First-principles data

- Sc4Ni [I4/m]: DFT (LDA) density of states within about 0.2 eV of the Fermi level 1.325 states/eV per atom
- SnAuSc [P$\bar{6}$2m]: DFT-PBEsol density of states within about 0.2 eV of the Fermi level 0.611 states/eV per atom
- RuRh [P-3m1], +3% uniaxial strain along [11-20]: DFT-PBEsol density of states within about 0.2 eV of the Fermi level 1.193 states/eV per atom, energy relative to the unstrained cell 15.14 meV/atom, uniaxial stress, positive in tension 11.74 GPa
- GaNiW$_{6}$ [Pm$\bar{3}$]: BEEF-vdW density of states within about 0.2 eV of the Fermi level 0.582 states/eV per atom
- Au2Ag6Bi [Immm], at 6 GPa: r2SCAN-L (remark: doubtful: the k-mesh, or the interpolation on it, may be too coarse) density of states within about 0.2 eV of the Fermi level 0.242 states/eV per atom
- HfAg4Zn [F-43m], on the lattice of HfLi4Zn: SOGGA density of states within about 0.2 eV of the Fermi level 0.255 states/eV per atom
- 3R-TaSe$_{2}$, at 4 GPa: r2SCAN+D3(BJ) density of states within about 0.2 eV of the Fermi level 0.740 states/eV per atom, mean Fermi velocity 2.945 10⁵ m/s
- Sn$_{2}$IrRhBa [P4/nmm]: SCAN (remark: doubtful: the k-mesh, or the interpolation on it, may be too coarse) density of states within about 0.2 eV of the Fermi level 0.610 states/eV per atom
- Bi$_{2}$PbGa [Fm$\bar{3}$m], on the lattice of GaSnBi2: DFT (r2SCAN) (remark: doubtful) density of states within about 0.2 eV of the Fermi level 0.620 states/eV per atom, mean Fermi velocity 9.870 10⁵ m/s
- 1T-VS$_{2}$, at 3 GPa: r2SCAN+D3(BJ) density of states within about 0.2 eV of the Fermi level 0.693 states/eV per atom, mean Fermi velocity 3.328 10⁵ m/s
- V$_{5}$Se$_{2}$S$_{2}$ [C2/m], +2.4% biaxial strain in the (001) plane: r2SCAN+D3(BJ) density of states within about 0.2 eV of the Fermi level 0.675 states/eV per atom
- MnPd$_{8}$ [I4/mmm]: r2SCAN+rVV10 density of states within about 0.2 eV of the Fermi level 0.866 states/eV per atom, spin polarisation near the Fermi level -26.41 %, largest spin moment on one atom 4.242 μB
- Sn$_{2}$Zn$_{2}$SrLa [P$\bar{3}$m1]: hybrid DFT (HSE06) density of states within about 0.2 eV of the Fermi level 0.307 states/eV per atom
- In$_{3}$N$_{2}$As [I4/mmm]: hybrid DFT (HSE06) density of states within about 0.2 eV of the Fermi level 0.127 states/eV per atom
- Ir$_{5}$MoSi$_{4}$ [P4/mmm]: MS-B86bl density of states within about 0.2 eV of the Fermi level 0.412 states/eV per atom
- CoPtRu2Si5 [P3m1], on the lattice of CoPtNi2Si5: vdW-DF-cx density of states within about 0.2 eV of the Fermi level 0.543 states/eV per atom